Relaxed structures from a DFT study of these cases:
- MoO2Cl2 adsorbed on a full inhibitor layer of 1-octanethiol (bound by OctSH → C8H17S* + ½ H2; 5.9 per nm²) on bare Mo(110)
- the reaction MoO2Cl2 → MoO2Cl* + Cl* at a full inhibitor layer of 1-octanethiol (bound by OctSH → C8H17S* + ½ H2; 5.9 per nm²) on bare Mo(110)
- the reaction MoO2Cl2 → MoO2Cl2* (between the inhibitors) at a full inhibitor layer of 1-octanethiol (bound by OctSH → C8H17S* + ½ H2; 5.9 per nm²) on bare Mo(110)
- the reaction [C8H17S]* + MoO2Cl2 → Cl* + [C8H17S]MoO2Cl* at a full inhibitor layer of 1-octanethiol (bound by OctSH → C8H17S* + ½ H2; 5.9 per nm²) on bare Mo(110)
- MoO2Cl2 adsorbed on a full inhibitor layer of 1-octanethiol (bound by OctSH → C8H17S* + ½ H2; 5.9 per nm²), less one molecule per cell, on bare Mo(110)
- the reaction MoO2Cl2 → MoO2Cl2* (between the inhibitors) at a full inhibitor layer of 1-octanethiol (bound by OctSH → C8H17S* + ½ H2; 5.9 per nm²), less one molecule per cell, on bare Mo(110)
- the reaction MoO2Cl2 → MoOCl2* + O* at a full inhibitor layer of 1-octanethiol (bound by OctSH → C8H17S* + ½ H2; 5.9 per nm²), less one molecule per cell, on bare Mo(110)
- the reaction [C8H17S]* + MoO2Cl2 → Cl* + [C8H17S]MoO2Cl at a full inhibitor layer of 1-octanethiol (bound by OctSH → C8H17S* + ½ H2; 5.9 per nm²), less one molecule per cell, on bare Mo(110)

They can include metastable forms and reference structures, such as a clean host or a free molecule. Learned potentials proposed many of the starting structures, and made any amorphous part.

A slab (C64Cl2H136Mo89O2S8), relaxed in r2SCAN+rVV10 with the first 44 atoms held:
301
Lattice="12.9631 0 0 -6.1003 11.8623 0 0 0 35" pbc="T T F"
Mo 6.482 0 6
Mo 9.15 0.539 6
Mo 11.819 1.078 6
Mo 1.525 1.618 6
Mo 4.194 2.157 6
Mo 6.863 2.696 6
Mo 9.532 3.235 6
Mo -0.762 3.774 6
Mo 1.906 4.314 6
Mo 4.575 4.853 6
Mo 7.244 5.392 6
Mo -3.05 5.931 6
Mo -0.381 6.47 6
Mo 2.288 7.01 6
Mo 4.957 7.549 6
Mo 7.625 8.088 6
Mo -2.669 8.627 6
Mo 0 9.166 6
Mo 2.669 9.706 6
Mo 5.338 10.245 6
Mo -4.957 10.784 6
Mo -2.288 11.323 6
Mo 0 0 8.223
Mo 2.669 0.539 8.223
Mo 5.338 1.078 8.223
Mo 8.007 1.618 8.223
Mo 10.676 2.157 8.223
Mo 0.381 2.696 8.223
Mo 3.05 3.235 8.223
Mo 5.719 3.774 8.223
Mo 8.388 4.314 8.223
Mo -1.906 4.853 8.223
Mo 0.763 5.392 8.223
Mo 3.431 5.931 8.223
Mo 6.1 6.47 8.223
Mo 8.769 7.01 8.223
Mo -1.525 7.549 8.223
Mo 1.144 8.088 8.223
Mo 3.813 8.627 8.223
Mo 6.482 9.166 8.223
Mo -3.813 9.706 8.223
Mo -1.144 10.245 8.223
Mo 1.525 10.784 8.223
Mo 4.194 11.323 8.223
Mo 9.163 0.551 10.44
Mo 11.803 1.1 10.435
Mo 1.536 1.602 10.444
Mo 6.844 2.724 10.42
Mo 9.55 3.237 10.438
Mo 1.888 4.33 10.444
Mo -3.058 5.956 10.428
Mo -0.383 6.451 10.442
Mo 4.941 7.567 10.424
Mo 2.654 9.719 10.438
Mo 5.347 10.245 10.43
Mo -4.952 10.825 10.436
Mo 4.18 2.138 10.461
Mo -0.765 3.767 10.454
Mo 4.587 4.848 10.478
Mo 7.236 5.396 10.479
Mo 2.286 6.998 10.457
Mo 7.613 8.081 10.46
Mo -2.671 8.627 10.463
Mo 0.019 9.143 10.492
Mo -2.291 11.321 10.46
Mo 0.381 11.833 10.458
Mo 5.385 1.081 12.548
Mo 8.016 1.647 12.536
Mo -3.83 9.685 12.52
Mo 12.954 0 12.586
Mo 0.391 2.667 12.579
Mo 3.019 3.169 12.557
Mo 8.395 4.351 12.603
Mo -1.901 4.811 12.588
Mo 3.436 5.956 12.634
Mo 1.181 8.12 12.595
Mo 3.833 8.605 12.581
Mo 6.507 9.187 12.619
Mo 4.23 11.339 12.55
Mo 0.812 5.373 12.674
Mo 6.065 6.449 12.657
Mo 8.761 7.025 12.739
Mo -1.499 7.435 12.698
Mo -1.071 10.174 12.721
Mo 1.584 10.867 12.712
Mo 10.649 2.149 12.764
Mo 5.651 3.711 12.753
Mo 2.661 0.528 12.94
O -2.644 10.52 14.054
S 9.23 0.738 14.386
S 4.258 2.246 14.41
S -1.009 3.557 14.43
S 6.926 4.998 14.394
S 0.474 9.808 14.542
S 5.209 8.346 14.551
S 2.229 5.463 14.698
O 8.678 7.535 14.742
Mo -2.855 8.633 14.747
S -5.067 11.652 14.71
Cl -1.143 7.066 15.146
H 2.459 7.766 15.494
H 5.416 10.541 15.546
H 1.224 1.936 15.778
H 0.392 11.822 15.823
H 8.934 2.455 15.969
H 4.159 4.011 15.951
H 6.692 6.623 16.049
C 2.197 6.817 15.968
C 5.16 9.564 15.963
C 0.976 0.934 16.137
C 8.948 1.372 16.121
C 4.157 2.935 16.131
C 6.86 5.552 16.149
C 0.175 10.787 16.09
C -1.364 3.944 16.233
H -1.834 4.926 16.18
H 1.17 6.881 16.334
H 4.112 9.576 16.28
H -0.894 10.694 16.293
H 7.939 1.057 16.389
H 8.984 5.61 16.405
H -0.052 0.946 16.509
H 3.164 2.665 16.493
H 10.853 3.221 16.551
H 0.706 4.397 16.623
H 5.971 5.09 16.578
H 6.229 2.733 16.66
H 4.182 6.499 16.711
H 7.122 9.123 16.711
H 2.955 0.385 16.757
H 10.97 1.158 16.799
C 8.103 5.287 16.967
H 2.065 10.328 16.993
C 5.245 2.52 17.096
C -0.149 3.954 17.144
C 3.154 6.448 17.088
Cl -2.731 9.099 17.138
C 6.09 9.143 17.08
C 1.942 0.393 17.178
C 9.958 0.949 17.162
H 8.21 4.216 17.176
C 0.998 10.261 17.243
H 5.203 1.441 17.279
H 3.808 11.732 17.323
H 0.132 2.929 17.384
H 2.979 5.403 17.375
H 5.844 8.12 17.387
H 0.775 9.197 17.382
H -4.389 11.203 17.36
H 7.97 7.147 18.015
H 6.24 11.08 18.025
H 3.212 8.369 18.077
H 5.07 4.362 18.205
H 2.134 2.207 18.337
H 9.667 2.767 18.289
H -0.507 5.779 18.251
C 7.992 6.081 18.266
C 3.01 7.321 18.328
C 5.991 10.049 18.303
H 6.939 0.227 18.37
C 5.072 3.285 18.41
C 1.922 1.144 18.497
C 9.713 1.687 18.48
C -0.408 4.704 18.452
C 0.722 11.013 18.541
H 7.032 5.85 18.748
H 1.968 7.288 18.674
H 4.949 10.071 18.654
H 4.08 3.067 18.823
H -2.896 6.131 18.804
H -0.326 10.858 18.829
H 0.908 1.106 18.919
H 8.727 1.411 18.87
H -1.368 4.385 18.874
H 1.668 4.695 19.049
H 3.925 0.663 19.124
H 11.758 1.682 19.139
H 7.124 3.203 19.057
H 4.973 6.917 19.114
H 7.935 9.588 19.093
C 9.115 5.839 19.26
H 2.689 10.713 19.348
C 6.894 9.591 19.441
C 2.904 0.588 19.52
C 10.77 1.415 19.539
C 6.127 2.99 19.464
C 0.688 4.449 19.481
H 9.184 4.766 19.487
C 3.931 6.879 19.459
H 6.114 1.921 19.706
H 0.718 3.376 19.7
H 3.731 5.826 19.694
H 6.656 8.549 19.688
C 1.646 10.583 19.672
H -3.382 11.379 19.663
H 10.809 0.342 19.751
H 1.522 9.51 19.856
H 8.882 7.689 20.314
H 5.929 4.871 20.486
H 3.977 8.769 20.486
H 6.988 11.49 20.455
H 10.505 3.256 20.622
H 0.535 6.286 20.605
C 8.905 6.62 20.55
H 2.927 2.399 20.674
C 5.918 3.803 20.735
C 3.789 7.715 20.723
C 6.768 10.443 20.697
H 7.597 0.566 20.765
C 2.811 1.322 20.849
C 10.528 2.179 20.834
C 0.504 5.204 20.79
H 7.916 6.375 20.962
H 5.725 10.426 21.042
C 1.432 11.352 20.968
H 4.915 3.599 21.135
H 2.749 7.666 21.072
H 9.534 1.926 21.223
H -0.497 4.993 21.185
H -2.017 6.651 21.218
H 1.799 1.198 21.255
H 0.414 11.175 21.336
H 7.955 3.755 21.422
H 4.84 1.058 21.511
H -0.391 2.124 21.503
H 2.548 5.006 21.455
H 5.757 7.328 21.499
H -4.242 10.034 21.496
C -2.999 6.365 21.612
H 3.455 11.157 21.669
C 6.955 3.531 21.815
C 1.537 4.833 21.847
H 10.02 5.288 21.821
C 4.717 7.278 21.848
C 7.676 9.989 21.832
C 3.827 0.883 21.894
C 11.574 1.899 21.904
H 1.474 3.756 22.046
H 11.577 0.828 22.136
H 6.956 2.461 22.058
H 4.532 6.223 22.085
H 7.479 8.933 22.054
C 2.438 10.992 22.053
H -2.352 11.663 22.058
H 2.371 9.921 22.274
H -3.309 8.189 22.691
H 6.721 5.405 22.829
H 0.808 0.009 22.864
H -1.604 3.764 22.945
C -3.261 7.119 22.908
H 4.737 9.172 22.854
H 3.68 2.698 23.026
H 1.426 6.67 22.956
H 8.394 0.996 23.104
C 6.724 4.34 23.084
C 4.57 8.119 23.108
C -5.443 10.813 23.103
C 3.655 1.619 23.217
C 11.358 2.694 23.185
C 1.363 5.593 23.155
H 8.711 6.843 23.289
C 2.256 11.788 23.339
H 5.722 4.12 23.475
H 0.353 5.414 23.538
H 3.533 8.057 23.462
H 6.485 10.73 23.458
H 2.656 1.408 23.618
H 10.36 2.473 23.581
H -1.223 7.184 23.637
H 1.253 11.601 23.739
H 8.77 4.31 23.791
H 3.405 5.345 23.849
H 5.711 1.507 23.884
H 0.45 2.61 23.867
H 6.556 7.76 23.898
H -3.449 10.489 23.892
C -2.212 6.87 23.981
H 4.31 11.657 24.018
C -0.555 2.409 24.249
C 7.767 4.079 24.16
C 2.385 5.204 24.216
H -2.15 5.808 24.237
C 5.515 7.71 24.229
C -4.489 10.404 24.217
C 4.712 1.26 24.25
C 3.302 11.465 24.397
H 4.697 0.19 24.473
H 7.763 3.029 24.468
H 2.279 4.153 24.495
H -4.655 9.368 24.52
H -0.583 1.361 24.56
H 5.323 6.686 24.556
H 3.256 10.413 24.689
H -2.436 7.42 24.897
H 7.591 4.688 25.049
H -0.702 3.026 25.137
H 2.273 5.803 25.122
H 5.413 8.364 25.098
H -4.613 11.034 25.1
H 4.559 1.799 25.188
H 9.266 0.208 25.296

A slab (C64H136Mo88S8), relaxed in r2SCAN+rVV10 with the first 44 atoms held:
296
Lattice="12.9631 0 0 -6.1003 11.8623 0 0 0 32.5" pbc="T T F"
Mo 6.482 0 6
Mo 9.15 0.539 6
Mo 11.819 1.078 6
Mo 1.525 1.618 6
Mo 4.194 2.157 6
Mo 6.863 2.696 6
Mo 9.532 3.235 6
Mo -0.762 3.774 6
Mo 1.906 4.314 6
Mo 4.575 4.853 6
Mo 7.244 5.392 6
Mo -3.05 5.931 6
Mo -0.381 6.47 6
Mo 2.288 7.01 6
Mo 4.957 7.549 6
Mo 7.625 8.088 6
Mo -2.669 8.627 6
Mo 0 9.166 6
Mo 2.669 9.706 6
Mo 5.338 10.245 6
Mo -4.957 10.784 6
Mo -2.288 11.323 6
Mo 0 0 8.223
Mo 2.669 0.539 8.223
Mo 5.338 1.078 8.223
Mo 8.007 1.618 8.223
Mo 10.676 2.157 8.223
Mo 0.381 2.696 8.223
Mo 3.05 3.235 8.223
Mo 5.719 3.774 8.223
Mo 8.388 4.314 8.223
Mo -1.906 4.853 8.223
Mo 0.763 5.392 8.223
Mo 3.431 5.931 8.223
Mo 6.1 6.47 8.223
Mo 8.769 7.01 8.223
Mo -1.525 7.549 8.223
Mo 1.144 8.088 8.223
Mo 3.813 8.627 8.223
Mo 6.482 9.166 8.223
Mo -3.813 9.706 8.223
Mo -1.144 10.245 8.223
Mo 1.525 10.784 8.223
Mo 4.194 11.323 8.223
Mo 9.157 0.541 10.444
Mo 11.81 1.099 10.443
Mo 6.837 2.721 10.424
Mo 9.53 3.21 10.424
Mo 1.888 4.343 10.417
Mo -0.394 6.478 10.445
Mo 2.295 7.005 10.445
Mo 4.948 7.58 10.431
Mo -2.657 8.605 10.446
Mo 2.645 9.716 10.447
Mo 5.357 10.231 10.445
Mo 0.39 11.842 10.442
Mo 1.531 1.611 10.454
Mo 4.191 2.16 10.451
Mo -0.777 3.776 10.471
Mo 4.584 4.851 10.473
Mo 7.225 5.383 10.465
Mo 9.911 5.918 10.48
Mo 7.642 8.08 10.48
Mo 0.009 9.166 10.472
Mo -4.947 10.784 10.472
Mo -2.307 11.323 10.451
Mo 3 3.228 12.545
Mo 5.37 1.046 12.556
Mo 8.002 1.616 12.554
Mo 0.392 2.743 12.622
Mo 8.402 4.279 12.589
Mo -1.892 4.865 12.592
Mo 3.426 5.964 12.634
Mo 6.098 6.448 12.589
Mo 8.811 7.01 12.644
Mo -1.563 7.494 12.618
Mo 1.145 8.106 12.606
Mo 3.847 8.61 12.614
Mo -3.789 9.65 12.64
Mo -1.144 10.212 12.602
Mo 4.212 11.306 12.557
Mo 6.873 11.833 12.569
Mo 2.693 0.557 12.735
Mo 0.767 5.4 12.656
Mo 6.483 9.147 12.726
Mo 1.55 10.796 12.705
Mo 10.69 2.132 12.753
Mo 5.676 3.724 12.768
S 4.215 2.22 14.34
S 9.177 0.665 14.393
S 7.013 5.113 14.366
S -4.706 11.089 14.397
S 0.268 9.513 14.46
S 5.141 8.329 14.649
S -0.764 2.324 14.718
S 2.15 5.374 14.67
H -0.62 4.653 15.481
H 2.348 7.659 15.509
H 5.334 10.55 15.638
H 9.143 2.458 15.919
H 0.551 11.398 15.874
H 1.358 0.921 16.015
C -0.828 3.696 15.971
C 2.073 6.704 15.965
C 5.062 9.568 16.033
H 1.946 10.308 15.955
C 0.855 10.357 16.015
C 9.042 1.387 16.118
C 4.071 2.642 16.129
H 3.826 3.707 16.107
H 9.113 5.959 16.057
C -4.694 11.699 16.141
C 7.013 5.544 16.165
H 6.597 6.552 16.174
H 1.029 6.755 16.289
H 8.012 1.189 16.427
H 6.192 2.757 16.431
H -1.846 3.718 16.373
H 4.015 9.6 16.352
H 3.2 2.101 16.501
H -2.581 11.558 16.523
H 1.196 3.442 16.606
H -5.646 11.379 16.569
H 6.316 4.871 16.666
H 4.036 6.329 16.724
H 11.056 1.026 16.754
C 8.403 5.505 16.76
H 7.007 9.085 16.784
H 8.727 4.466 16.896
C 5.309 2.37 16.954
C 0.195 3.362 17.048
C -3.526 11.279 17.007
C 10.042 0.907 17.148
H 5.464 1.291 17.071
C 3.005 6.318 17.1
H -3.506 10.189 17.125
C 5.971 9.093 17.15
H 0.066 2.311 17.338
C 0.372 9.814 17.348
H 3.799 11.702 17.341
H 2.793 5.284 17.398
H 5.728 8.05 17.384
H 0.58 8.742 17.42
H -0.711 9.941 17.451
H 8.166 7.299 17.904
H -2.383 6.54 17.987
H 0.277 5.273 18.065
C 8.455 6.258 18.084
H 3.098 8.251 18.069
H 2.391 1.191 18.208
H 9.971 2.764 18.241
H 4.931 4.106 18.16
H 2.197 10.49 18.238
H 6.074 10.962 18.232
C 5.154 3.042 18.315
C 0.114 4.215 18.308
C 2.891 7.206 18.334
C 2.434 0.106 18.365
C 5.881 9.903 18.435
C 1.122 10.568 18.448
H 0.889 11.639 18.367
C 9.884 1.689 18.453
H 7.25 3.312 18.728
H -0.899 4.153 18.724
C -3.131 6.222 18.725
H 1.855 7.184 18.699
H 8.871 1.539 18.845
H 4.272 2.629 18.82
H 7.709 5.851 18.783
H 4.853 9.857 18.822
H -4.639 11.703 18.799
H 4.506 0.07 18.964
H 2.136 3.858 18.98
H 10.085 5.185 18.983
H 11.912 1.435 19.14
H 4.864 6.817 19.104
H 7.874 9.472 19.103
C 6.357 2.924 19.235
H 6.56 1.866 19.448
C 1.114 3.769 19.373
C -2.575 11.67 19.383
C 10.892 1.309 19.529
C 3.824 6.764 19.454
C 6.852 9.405 19.498
H 0.965 2.701 19.579
H -2.54 10.591 19.589
H 3.637 5.706 19.678
H -3.293 8.123 19.723
H 6.677 8.338 19.685
H 10.787 0.244 19.763
H -0.913 7.452 19.79
C 0.894 10.12 19.884
C -3.015 7.09 19.97
H 1.123 9.052 19.98
H -0.158 10.237 20.163
H 5.971 4.738 20.316
H 3.237 1.65 20.448
C 6.14 3.677 20.54
H 1.111 5.623 20.466
C -1.607 7.068 20.549
H 3.827 8.641 20.515
H 2.826 10.82 20.503
H 10.816 3.187 20.587
H 6.92 11.243 20.607
H 7.646 0.125 20.731
C 3.299 0.58 20.678
C 0.993 4.551 20.673
H -1.318 6.026 20.721
H 9.22 6.749 20.717
C 3.676 7.576 20.734
C 10.732 2.113 20.811
C 6.769 10.175 20.806
C 1.782 10.919 20.832
H 5.213 3.318 21.009
H 2.319 0.31 21.091
H 8.215 3.896 21.069
H -0.025 4.43 21.062
H 2.643 7.488 21.096
H 9.717 1.966 21.2
H 5.753 10.09 21.216
H 5.354 0.618 21.322
H 3.003 4.239 21.391
H -4.17 9.817 21.442
H -0.206 1.868 21.507
C 7.283 3.55 21.535
H 5.668 7.262 21.482
C 4.369 0.365 21.739
H -1.782 8.876 21.708
H 7.439 2.489 21.776
C 1.974 4.139 21.761
C 4.634 7.146 21.837
C -1.427 7.847 21.847
C 11.736 1.738 21.892
C 7.778 9.719 21.851
H 1.839 3.075 21.993
H 4.504 6.075 22.034
H -1.682 11.163 22.003
H 11.635 0.671 22.122
H -0.356 7.926 22.07
H 7.643 8.648 22.054
C 1.692 10.528 22.299
H 1.93 9.463 22.41
H 6.918 5.392 22.57
H 4.097 2.251 22.723
H 0.662 10.65 22.655
C 7.036 4.332 22.818
H 1.939 6.023 22.787
H 3.66 11.226 22.796
H -1.294 3.609 22.945
H -3.22 7.177 22.891
H 4.544 8.997 22.924
H -5.177 11.575 22.924
H 8.503 0.552 23.048
C 4.13 1.191 22.996
C 1.81 4.963 23.033
C -2.137 7.212 23.036
C 4.459 7.924 23.134
C 11.57 2.541 23.174
H -1.79 6.185 23.186
C -5.28 10.507 23.15
C 2.636 11.349 23.17
H 6.08 4.013 23.251
H 3.139 0.953 23.401
H 9.107 4.482 23.435
H 0.78 4.861 23.395
H 10.549 2.407 23.548
H 3.439 7.771 23.508
H 6.677 10.387 23.572
H 6.186 1.209 23.682
C 8.145 4.167 23.846
H 3.817 4.656 23.796
H -3.226 10.214 23.773
H 0.631 2.247 23.896
H 6.486 7.689 23.869
H -1.949 7.766 23.958
C 5.189 0.974 24.066
C 2.781 4.571 24.138
H 8.243 3.121 24.152
C 5.46 7.532 24.212
C -4.236 10.099 24.178
C -0.396 2.148 24.256
H -0.898 11.795 24.399
H 2.626 3.535 24.452
H 5.361 6.477 24.476
H -4.354 9.052 24.468
H -0.539 1.106 24.556
C 2.579 10.975 24.644
H 7.954 4.759 24.743
H 2.834 9.922 24.788
H 5.013 1.602 24.942
H 2.669 5.207 25.018
H 1.575 11.129 25.047
H -0.498 2.771 25.147
H 5.322 8.12 25.122
H -4.303 10.707 25.083
H 3.273 11.572 25.239

A slab (C64Cl2H136Mo89O2S8), relaxed in r2SCAN+rVV10 with the first 44 atoms held:
301
Lattice="12.9631 0 0 -6.1003 11.8623 0 0 0 35" pbc="T T F"
Mo 6.482 0 6
Mo 9.15 0.539 6
Mo 11.819 1.078 6
Mo 1.525 1.618 6
Mo 4.194 2.157 6
Mo 6.863 2.696 6
Mo 9.532 3.235 6
Mo -0.762 3.774 6
Mo 1.906 4.314 6
Mo 4.575 4.853 6
Mo 7.244 5.392 6
Mo -3.05 5.931 6
Mo -0.381 6.47 6
Mo 2.288 7.01 6
Mo 4.957 7.549 6
Mo 7.625 8.088 6
Mo -2.669 8.627 6
Mo 0 9.166 6
Mo 2.669 9.706 6
Mo 5.338 10.245 6
Mo -4.957 10.784 6
Mo -2.288 11.323 6
Mo 0 0 8.223
Mo 2.669 0.539 8.223
Mo 5.338 1.078 8.223
Mo 8.007 1.618 8.223
Mo 10.676 2.157 8.223
Mo 0.381 2.696 8.223
Mo 3.05 3.235 8.223
Mo 5.719 3.774 8.223
Mo 8.388 4.314 8.223
Mo -1.906 4.853 8.223
Mo 0.763 5.392 8.223
Mo 3.431 5.931 8.223
Mo 6.1 6.47 8.223
Mo 8.769 7.01 8.223
Mo -1.525 7.549 8.223
Mo 1.144 8.088 8.223
Mo 3.813 8.627 8.223
Mo 6.482 9.166 8.223
Mo -3.813 9.706 8.223
Mo -1.144 10.245 8.223
Mo 1.525 10.784 8.223
Mo 4.194 11.323 8.223
Mo 9.17 0.554 10.443
Mo 11.811 1.091 10.433
Mo 4.184 2.146 10.43
Mo 6.851 2.727 10.441
Mo 9.523 3.228 10.434
Mo -0.754 3.744 10.44
Mo 1.893 4.327 10.402
Mo 9.901 5.916 10.444
Mo -0.391 6.471 10.439
Mo 4.941 7.571 10.43
Mo -2.677 8.612 10.433
Mo 2.658 9.732 10.423
Mo 5.347 10.235 10.449
Mo 0.386 11.835 10.427
Mo 1.533 1.598 10.463
Mo 4.581 4.858 10.479
Mo 7.216 5.398 10.487
Mo 2.284 7.002 10.472
Mo 7.615 8.11 10.469
Mo 0.014 9.164 10.479
Mo -4.949 10.79 10.495
Mo -2.318 11.305 10.459
Mo 5.377 1.025 12.536
Mo 7.97 1.563 12.538
Mo 2.977 3.232 12.54
Mo -1.897 4.811 12.55
Mo 0.392 2.731 12.602
Mo 3.43 5.945 12.633
Mo 8.787 6.992 12.631
Mo 1.209 8.172 12.633
Mo 3.83 8.591 12.598
Mo 6.445 9.142 12.642
Mo -1.136 10.168 12.621
Mo 4.208 11.316 12.559
Mo 6.823 11.85 12.579
Mo 2.719 0.585 12.731
Mo 5.615 3.648 12.72
Mo 0.77 5.366 12.725
Mo 6.108 6.4 12.668
Mo -1.484 7.458 12.698
Mo 1.582 10.821 12.716
Mo 8.355 4.269 12.779
Mo -3.676 9.623 12.78
Mo 10.68 2.13 12.887
O 0.088 6.956 13.798
O 9.983 3.876 14.055
S 4.147 2.105 14.326
S -4.657 11.193 14.341
S 9.147 0.648 14.411
S 6.733 4.875 14.427
Mo -2.894 5.905 14.499
S 0.302 9.777 14.499
S 5.152 8.179 14.562
S -0.591 2.025 14.72
S 2.271 5.158 14.666
Cl -3.969 8.153 14.924
H -0.463 4.302 15.55
H 2.395 7.429 15.559
H 5.381 10.292 15.729
H 0.448 11.674 15.942
H 9.247 2.393 15.98
C -0.735 3.35 16.005
C 2.071 6.47 15.973
C 5.041 9.302 16.046
C 9.043 1.333 16.147
C 3.925 2.458 16.135
H 3.697 3.526 16.141
C 0.187 10.63 16.124
C 6.622 5.203 16.236
H 1.003 6.528 16.197
C -4.829 11.276 16.163
H 0.81 0.397 16.293
H 11.18 3.406 16.307
H 6.506 6.287 16.267
H 3.973 9.365 16.272
H 7.995 1.228 16.439
H 3.016 1.923 16.417
H 7.392 10.52 16.411
H -0.873 10.569 16.383
H 8.748 4.941 16.483
H -2.74 11.639 16.548
H 6.025 2.484 16.582
H 5.692 4.747 16.574
Cl -1.767 6.491 16.578
H 11.002 0.728 16.786
H 1.203 2.994 16.828
H 3.959 5.989 16.851
H 6.875 8.585 16.896
H 2.085 9.956 16.858
C 5.094 2.124 17.035
C -3.585 11.125 17.016
H 5.199 1.041 17.144
C 7.822 4.77 17.052
H -3.305 10.069 17.101
C 9.979 0.739 17.179
C 0.164 3.006 17.177
C 2.908 6.037 17.163
C 5.83 8.728 17.202
C 1.042 9.983 17.192
H 7.791 3.697 17.262
H 0.725 8.943 17.327
H 2.624 5.017 17.448
H 5.448 7.729 17.438
H 3.605 11.562 17.387
H -0.062 1.989 17.522
H 7.938 6.651 18.026
H 0.297 4.975 18.059
H 3.086 7.954 18.141
H 10.207 2.599 18.239
H 6.029 10.621 18.222
H 2.06 0.946 18.273
H 4.782 3.852 18.286
C 7.897 5.599 18.33
H 1.221 11.797 18.327
C 4.884 2.767 18.407
C 0.043 3.955 18.366
C 2.799 6.927 18.395
C -3.884 11.729 18.391
C 9.917 1.565 18.464
C 5.773 9.582 18.461
C 0.93 10.754 18.501
H 9.986 5.204 18.559
H -1.002 4.001 18.696
H 1.752 6.975 18.723
H 8.877 1.618 18.812
H 3.924 2.426 18.814
H 4.743 9.609 18.834
H -0.122 10.778 18.807
H -4.84 11.333 18.755
H 6.97 5.483 18.908
H 6.952 2.786 19.016
H 4.244 0.004 19.089
H 1.973 3.486 19.194
C 9.112 5.316 19.207
H 4.719 6.364 19.183
H 7.735 9.09 19.184
H 11.831 0.972 19.257
H 2.811 10.132 19.332
C 5.98 2.483 19.425
C 0.926 3.511 19.527
C 3.677 6.411 19.531
C -2.821 11.494 19.452
C 10.788 1.035 19.595
H 6.048 1.405 19.61
H -3.64 7.401 19.589
C 6.7 9.063 19.551
C 1.762 10.193 19.643
H -2.693 10.416 19.617
H 6.483 8.005 19.744
H 10.488 0.01 19.843
H 0.674 2.477 19.796
H 8.988 4.372 19.751
H 3.394 5.376 19.762
H 1.448 9.166 19.86
H -1.462 6.285 20.111
C 9.37 6.471 20.169
H 5.672 4.291 20.544
H 1.062 5.425 20.507
H 2.84 1.403 20.585
H 10.995 2.931 20.592
H 3.877 8.284 20.569
H 6.763 10.913 20.647
H 8.041 0.213 20.662
C 5.744 3.214 20.739
C 2.94 0.326 20.766
C 10.713 1.901 20.847
C 0.814 4.387 20.766
C 3.613 7.246 20.801
C -2.243 6.431 20.868
H 8.562 6.534 20.91
C 6.603 9.847 20.851
C 1.658 11.042 20.902
H -2.082 8.563 20.956
H 4.768 2.917 21.147
H -0.228 4.407 21.102
H -4.146 11.852 21.111
H 9.67 1.95 21.187
H 2.578 7.275 21.164
H 5.581 9.772 21.243
H 0.609 11.08 21.222
H 7.798 3.251 21.373
H 4.95 0.431 21.516
H -2.187 5.568 21.545
H 0.202 7.652 21.484
H -4.352 9.493 21.524
H 2.748 3.911 21.582
H 5.562 6.735 21.556
C -1.958 7.715 21.641
H -0.329 1.368 21.657
H 3.562 10.495 21.735
C 6.822 2.967 21.785
C 3.965 0.1 21.868
C 1.701 3.923 21.914
C 4.522 6.734 21.912
C 7.59 9.383 21.911
C 11.588 1.405 21.989
H 6.885 1.893 22.004
H 4.281 5.687 22.13
H 7.456 8.309 22.093
C 2.514 10.547 22.058
H -2.04 10.887 22.071
H 11.316 0.372 22.239
H 1.454 2.884 22.164
C -0.567 7.769 22.254
H 2.226 9.522 22.318
H -2.714 7.845 22.423
H 6.513 4.806 22.84
H -0.387 8.72 22.762
H 3.55 1.911 22.937
H 1.804 5.827 22.899
H 8.793 0.597 23.016
H -1.242 3.308 22.974
H -0.423 6.968 22.983
H 4.62 8.607 22.954
H -5.423 11.214 23.031
C 6.581 3.739 23.074
C 3.629 0.841 23.156
C 11.488 2.27 23.239
C 1.581 4.787 23.163
C 4.427 7.556 23.191
C 7.466 10.138 23.227
C 2.416 11.435 23.291
H 2.637 0.531 23.505
H 5.604 3.456 23.484
H 0.54 4.779 23.505
H 10.45 2.272 23.591
H 3.397 7.519 23.565
H 6.464 9.978 23.642
H 1.37 11.479 23.616
H 8.637 3.835 23.748
H 5.643 0.967 23.942
H 6.421 7.136 23.935
H -3.439 9.896 23.859
H 0.487 1.799 24.031
H 3.541 4.344 23.977
C 7.66 3.517 24.123
H 4.342 10.928 24.145
C -4.446 9.729 24.249
C 4.655 0.624 24.258
C 2.495 4.34 24.295
C 5.385 7.1 24.283
C -0.556 1.807 24.361
H 7.738 2.461 24.393
C 3.291 10.961 24.443
H 8.432 8.667 24.496
H -1.361 11.427 24.516
H 2.255 3.325 24.62
H 5.177 6.072 24.589
H 12.156 0.793 24.681
H 3.01 9.954 24.762
H 7.455 4.08 25.035
H 4.39 1.168 25.167
H -0.623 2.46 25.234
H 2.411 4.997 25.163
H 5.311 7.734 25.169
H -4.542 10.295 25.178
H 3.212 11.623 25.308
